First-principles data

α-cristobalite SiO2(101) slab with single (Q3) silanols at a coverage of 4.9 nm⁻², O atom (in C6H13O3V; bonded to C and V; accepting an H bond from O) of the adsorbed product of the step O-VO(OiPr)2* + H → O-VO(OiPr)(OCMe2)* + H2 (earlier: VO(OiPr)3 binds at O-H and loses OiPr as iPrOH), surface concentration Γ = 0.61 nm⁻²
functional: HSE06 ΔSCF on r2SCAN+rVV10 geometries
remark: its lab check passed, but had no case like this; the product may have lower forms
core-level O 1s binding energy (from the vacuum level of the adsorbate-free surface, calibrated to one measured line): 536.21 eV
core-level O 1s binding-energy shift (relative to the substrate's own line): -1.74 eV

bare Pd(111), O atom (in O2; bonded to O, and to 2 Pd of the surface) of reacted O3 (split into O2 (on Pd) and O (on Pd)), coverage 0.95 per nm²
functional: r2SCAN ΔSCF on r2SCAN+rVV10 geometries
remark: other products may be lower
core-level O 1s binding energy (from the Fermi level, calibrated to one measured line): 531.03 eV

hydroxylated hexagonal La2O3(0001), with 10.0 OH per nm², surface O atom (bonded to H and 2 La, and to Hf of the adsorbate; donating an H bond to O; 0.1 Å above the adsorbate-free surface's top heavy atom) beside the adsorbed product of the step O-H* + Hf(NEtMe)4 → O-Hf(NEtMe)3* + HNEtMe, coverage 0.83 per nm²
functional: HSE06 ΔSCF on r2SCAN+rVV10 geometries
remark: its lab check passed, but had no case like this; one of several forms of this termination; the surface is metastable, as it has a lower form; the product may have lower forms; a little less sure, as it converged slowly
core-level O 1s binding energy (from the vacuum level of the adsorbate-free surface, calibrated to one measured line): 534.69 eV

amorphous Al2O3 with 7.2 OH groups/nm², surface O atom (bonded to 2 Al; 2.7 Å below the adsorbate-free surface's top heavy atom) beside reacted OH (turned into H2O (with H from the slab, on Al)), surface concentration Γ = 0.90 nm⁻²
functional: HSE06 ΔSCF on r2SCAN+rVV10 geometries
remark: its lab check passed, but had no case like this; one small patch, and a learned potential made the glass; the surface is metastable, as it has a lower form; other products may be lower; less sure, as electrons probably drifted into a level that the hole pulls down; about the mean of a spin-split line
core-level O 1s binding energy (from the vacuum level of the adsorbate-free surface, calibrated to one measured line): 535.83 eV
core-level O 1s binding-energy shift (relative to the substrate's own line): -0.16 eV

ZnO(0001) (wurtzite, hydroxylated, 5.6 bridging OH/nm²), surface O atom (bonded to 2 H and Zn; donating an H bond to O; 0.7 Å above the adsorbate-free surface's top heavy atom) beside reacted SiH3(NiPr2) (split into C6H16NSi (on O) and H (on Zn)), surface concentration Γ = 0.92 nm⁻²
functional: HSE06 ΔSCF on r2SCAN+rVV10 geometries
remark: its lab check passed, but had no case like this; the slab has an unscreened polarization field; the slab's own field lowers the top's lines by roughly 0.2 eV against the substrate's; other products may be lower
core-level O 1s binding energy (from the vacuum level of the adsorbate-free surface, calibrated to one measured line): 536.13 eV
core-level O 1s binding-energy shift (relative to the substrate's own line): 3.01 eV

bare Co(0001), O atom (bonded to H and C) of intact adsorbed tBuCOOH, coverage 1.19 per nm²
functional: RPBE ΔSCF on r2SCAN+rVV10 geometries
remark: its lab check passed, but had no case like this
core-level O 1s binding energy (from the Fermi level, calibrated to one measured line): 533.50 eV

(111) surface of TiN with a full NH overlayer where the next nitrogen layer would lie, O atom (bonded to O, and to Ti of the surface; one of 2 alike) of intact adsorbed O3, surface concentration Γ = 1.08 nm⁻²
functional: r2SCAN ΔSCF on r2SCAN+rVV10 geometries
remark: its lab check passed, but had no case like this; an idealized termination; at best metastable, as a reacted form is lower; a bond of the surface opens
core-level O 1s binding energy (from the Fermi level, calibrated to one measured line): 531.24 eV

amorphous HfO2 with 6.7 OH groups/nm², surface O atom (bonded to 2 Hf, and to Hf of the adsorbate; 2.2 Å below the adsorbate-free surface's top heavy atom) beside the adsorbed product of the step O-H* + O-Hf(NMe2)3* → (O)2Hf(NMe2)2* + HNMe2 (earlier: Hf(NMe2)4 binds at O-H and loses NMe2 as HNMe2), surface concentration Γ = 0.84 nm⁻²
functional: PBEsol ΔSCF on r2SCAN+rVV10 geometries
remark: its lab check passed, but had no case like this; one small patch, and a learned potential made the glass; the product may have lower forms
core-level O 1s binding energy (from the vacuum level of the adsorbate-free surface, calibrated to one measured line): 534.38 eV
core-level O 1s binding-energy shift (relative to the substrate's own line): -0.13 eV

m-HfO2(010) with TiN(001) top and bottom electrodes, O atom (bonded to 1 Si at 1.68 Å, 2 Hf at 2.18 to 2.26 Å and 1 Ti at 2.34 Å; bonded to the added Si; 2.3 Å into the monoclinic HfO2(010) from the electrode's outer plane) at Si on Hf's site (3.1 Å into the monoclinic HfO2(010) from the electrode's outer plane) in a stack
functional: LAK ΔSCF on r2SCAN geometries
remark: atoms' shifts narrowly missed their lab check; one small model of the interface; the stack has a lower, rebuilt form; includes a wider rearrangement of the stack; the oxide's binding energies are probably too high
core-level O 1s binding energy (from the Fermi level, calibrated to one measured line): 532.90 eV

β-Si3N4(0001) with 6.0 NH2 and 6.0 NH per nm², O atom (in a molecule with no bond to the surface; bonded to H and C; accepting an H bond from N, donating an H bond to N) of intact adsorbed tBuCOOH, coverage 0.67 per nm²
functional: PBEsol ΔSCF on r2SCAN+rVV10 geometries
remark: its lab check passed, but had no case like this
core-level O 1s binding energy (from the vacuum level of the adsorbate-free surface, calibrated to one measured line): 536.62 eV

clean (100) surface of copper, O atom (bonded to H and C, and to 2 Cu of the surface) of intact adsorbed iPrOH, surface concentration Γ = 0.99 nm⁻²
functional: RPBE ΔSCF on r2SCAN+rVV10 geometries
core-level O 1s binding energy (from the Fermi level, calibrated to one measured line): 533.33 eV

Ge(100)-(2×1), with one OH and one H on each dimer, and every OH on the same side of the row, surface O atom (bonded to H and Ge, and to Al of the adsorbate; level with the adsorbate-free surface's top heavy atom) beside the adsorbed product of the step O-H* + AlCl3 → O-AlCl2* + HCl, coverage 0.78 per nm²
functional: r2SCAN ΔSCF on r2SCAN+rVV10 geometries
remark: its lab check passed, but had no case like this; the product may have lower forms
core-level O 1s binding energy (from the vacuum level of the adsorbate-free surface, calibrated to one measured line): 537.63 eV

amorphous Ta2O5 with 4.7 OH groups/nm², surface O atom (bonded to 2 Ta, and to Al of the adsorbate; 1.7 Å below the adsorbate-free surface's top heavy atom) beside the adsorbed product of the step O-AlMe(OiPr)* + H2O → O-Al(OH)(OiPr)* + CH4 (earlier: AlMe2(OiPr) monomer binds at O-H and loses Me as CH4), surface concentration Γ = 0.79 nm⁻²
functional: PBEsol ΔSCF on r2SCAN+rVV10 geometries
remark: its lab check passed, but had no case like this; one small patch, and a learned potential made the glass; the surface is metastable, as it has a lower form; the product may have lower forms
core-level O 1s binding energy (from the vacuum level of the adsorbate-free surface, calibrated to one measured line): 535.44 eV
core-level O 1s binding-energy shift (relative to the substrate's own line): 0.10 eV

amorphous InGaZnO4 with 6.9 OH per nm², surface O atom (bonded to Ga and In, and to Ti of the adsorbate; 0.4 Å below the adsorbate-free surface's top heavy atom) beside the adsorbed product of the step O-Ti(NMe2)3* + H2O → O-Ti(NMe2)2(OH)* + HNMe2 (earlier: Ti(NMe2)4 binds at O-H and loses NMe2 as HNMe2), coverage 0.86 per nm²
functional: PBEsol ΔSCF on r2SCAN+rVV10 geometries
remark: its lab check passed, but had no case like this; one small patch, and a learned potential made the glass; the surface is metastable, as it has a lower form; the product may have lower forms
core-level O 1s binding energy (from the vacuum level of the adsorbate-free surface, calibrated to one measured line): 534.70 eV
core-level O 1s binding-energy shift (relative to the substrate's own line): 0.05 eV

hydroxylated anatase TiO2(001) surface (4.7 terminal OH/nm²), surface O atom (bonded to 2 Ti, and to Zr of the adsorbate; 1.3 Å below the adsorbate-free surface's top heavy atom; one of 2 alike) beside the adsorbed product of the step O-H* + Zr(NMe2)4 → O-Zr(NMe2)3* + HNMe2, surface concentration Γ = 0.78 nm⁻²
functional: HSE06 ΔSCF on r2SCAN+rVV10 geometries
remark: its lab check passed, but had no case like this; the real surface's full reconstruction is left out; the product may have lower forms
core-level O 1s binding energy (from the vacuum level of the adsorbate-free surface, calibrated to one measured line): 535.53 eV
core-level O 1s binding-energy shift (relative to the substrate's own line): -0.22 eV

Si(100)-(2×1), with one H on each dimer atom, O atom (in C6H14O3V; bonded to V) of the adsorbed product of the step Si-H* + VO(OiPr)3 → Si-VO(OiPr)2* + iPrOH, coverage 0.85 per nm²
functional: r2SCAN ΔSCF on r2SCAN+rVV10 geometries
remark: its lab check passed, but had no case like this; the product may have lower forms; less sure, as electrons probably drifted into a level that the hole pulls down
core-level O 1s binding energy (from the vacuum level of the adsorbate-free surface, calibrated to one measured line): 535.11 eV

stack of ZrO2 (monoclinic, (010) orientation) between TiN(001) electrodes with its oxygen content raised by 5.5 atoms/nm², O atom (bonded to 3 Zr at 2.10 to 2.26 Å and 1 Y at 2.25 Å; bonded to the added Y; 4.5 Å into the monoclinic ZrO2(010) from the electrode's outer plane) at Y on Zr's site (2.9 Å into the monoclinic ZrO2(010) from the electrode's outer plane) in a stack
functional: PBEsol ΔSCF on r2SCAN geometries
remark: atoms' shifts narrowly missed their lab check; one small model of the interface; the oxide's binding energies are probably too high
core-level O 1s binding energy (from the Fermi level, calibrated to one measured line): 530.80 eV

bare GaAs(110) surface, O atom (bonded to 2 O) of intact adsorbed O3, surface concentration Γ = 0.74 nm⁻²
functional: HSE06 ΔSCF on r2SCAN+rVV10 geometries
remark: its lab check passed, but had no case like this; at best metastable, as a reacted form is lower; a bond of the surface opens; less sure, as electrons probably drifted into a level that the hole pulls down
core-level O 1s binding energy (from the vacuum level of the adsorbate-free surface, calibrated to one measured line): 538.57 eV

(10-10) surface of AlN with one OH group bound to each outermost aluminum atom and one hydrogen atom to each outermost nitrogen atom, surface O atom (bonded to Al, and to Hf of the adsorbate; level with the adsorbate-free surface's top heavy atom) beside reacted Hf(NMe2)4 (split into C6H18HfN3 (on O) and C2H7N (with H from the slab, with no bond to the surface)), surface concentration Γ = 1.08 nm⁻²
functional: r2SCAN ΔSCF on r2SCAN+rVV10 geometries
remark: its lab check passed, but had no case like this; the surface is metastable, as it has a lower form; other products may be lower
core-level O 1s binding energy (from the vacuum level of the adsorbate-free surface, calibrated to one measured line): 534.07 eV

bare monoclinic ZrO2(-111), surface O atom (bonded to 2 Zr, and to Zn of the adsorbate; 0.1 Å above the adsorbate-free surface's top heavy atom; one of 2 alike) beside the adsorbed product of the step ZnEt* → Zn* + Et* (earlier: ZnEt2 dissociates at its bond to Et), coverage 0.75 per nm²
functional: HSE06 ΔSCF on r2SCAN+rVV10 geometries
remark: its lab check passed, but had no case like this; the product may have lower forms
core-level O 1s binding energy (from the vacuum level of the adsorbate-free surface, calibrated to one measured line): 534.93 eV
core-level O 1s binding-energy shift (relative to the substrate's own line): -0.24 eV

bare β-Ga2O3(010), surface O atom (bonded to Ga, and to Hf of the adsorbate; 1.1 Å above the adsorbate-free surface's top heavy atom) beside reacted HfCl4 (split into Cl3Hf (on Ga and O) and Cl (on Ga)), coverage 0.73 per nm²
functional: PBEsol ΔSCF on r2SCAN+rVV10 geometries
remark: its lab check passed, but had no case like this; the surface is metastable, as it has a lower form; other products may be lower
core-level O 1s binding energy (from the vacuum level of the adsorbate-free surface, calibrated to one measured line): 535.75 eV
core-level O 1s binding-energy shift (relative to the substrate's own line): -0.67 eV

pristine bixbyite-type In2O3(111), surface O atom (bonded to 3 In, and to Ti of the adsorbate; 0.5 Å below the adsorbate-free surface's top heavy atom; O-In 2.19 to 2.23 Å, O-adsorbate Ti 2.12 Å) beside reacted TiCl4 (split into Cl3Ti (on In and O) and Cl (on In)), surface concentration Γ = 0.56 nm⁻²
functional: PBEsol ΔSCF on r2SCAN+rVV10 geometries
remark: its lab check passed, but had no case like this; other products may be lower
core-level O 1s binding energy (from the vacuum level of the adsorbate-free surface, calibrated to one measured line): 535.52 eV
core-level O 1s binding-energy shift (relative to the substrate's own line): 0.41 eV

bare In0.5Ga0.5As(110) surface, O atom (bonded to C, and to Ga of the surface) of intact adsorbed HCOOH, surface concentration Γ = 0.69 nm⁻²
functional: HSE06 ΔSCF on r2SCAN+rVV10 geometries
remark: its lab check passed, but had no case like this; the alloy is an ordered stand-in; less sure, as electrons probably drifted into a level that the hole pulls down
core-level O 1s binding energy (from the vacuum level of the adsorbate-free surface, calibrated to one measured line): 537.86 eV

a-HfO2 between two TaN(001) contacts (4.8 extra O/nm²), O atom (bonded to 1 Ta at 1.99 Å and 2 Hf at 2.11 to 2.34 Å; 2.6 Å from the defect's centre; 1.9 Å into the amorphous HfO2 from the electrode's outer plane) at O on N's site (0.9 Å outside the electrode's outer plane) in a stack
functional: PBEsol ΔSCF on r2SCAN geometries
remark: atoms' shifts narrowly missed their lab check; one small model of the interface; the stack has a lower, rebuilt form; the oxide's binding energies are probably too high
core-level O 1s binding energy (from the Fermi level, calibrated to one measured line): 530.30 eV